Hf-Fe-Rh compound Hf6FeRh5 [Cmmm, #65] by r2SCAN => theoretical band gap with spin-orbit coupling 0.00 eV
MnSe4SiTl2 [I-42m, #121] by r²SCAN+rVV10 shifted to the HSE06 gap => refractive index at long wavelengths 2.89, electronic permittivity 8.34, refractive index at 589 nm 3.27, birefringence at long wavelengths 0.150, birefringence at 589 nm 0.020, onset of direct absorption at 1 per μm 1.61 eV
La2GdAuO6 [P-1] by r²SCAN shifted to the HSE06 gap => refractive index at long wavelengths 2.12, electronic permittivity 4.50, refractive index at 589 nm 2.18, birefringence at long wavelengths 0.216, birefringence at 589 nm 0.252, Abbe number 25
francium iron telluride FrFe2Te3 [Cmcm, #63] by r²SCAN+rVV10 => mean Bader basin volume (Fr) 42.8 Å³, mean Bader basin volume (Fe) 14.4 Å³, mean Bader basin volume (Te) 43.0 Å³
alpha-iron tetraphosphide [P2_1/c, #14] by r2SCAN => mean Bader charge (Fe) 0.38 e, mean Bader charge (P) -0.09 e
calcium nickel silicide CaNi5Si2 [Immm, #71] by r2SCAN => colour CIELAB (L*) 82, colour CIELAB (a*) 1, colour CIELAB (b*) 6, colour CIELAB (C*) 6
barium palladium boride Ba2Pd5B4 [C2/m, #12] by r2SCAN => field gradient Vzz (Ba) -4.88 ×10²¹ V/m², field gradient's asymmetry (Ba) 0.19, quadrupole coupling size (Ba) 27.9 MHz, highest NQR line (Ba) 14.0 MHz
La3Ni2Ga2 [Pbcm] by r2SCAN => mean Bader basin volume (La) 24.2 Å³, mean Bader basin volume (Ni) 18.2 Å³, mean Bader basin volume (Ga) 23.7 Å³